DFT results

rutile GeO2 (P42/mnm), interstitial Mg, charge +2 by DFT-PBEsol -> Mg-O bond length (2 nearest O atoms) 1.86 angstrom, stretching force constant between magnesium and each of its 2 nearest oxygen atoms 12.8 eV/Å², interatomic distance r(Mg–O) to the 3rd through 6th closest O atoms 2.05 angstrom, Mg–O bond-stretching force constant k (3rd–6th closest O atoms) 3.1 eV/Å²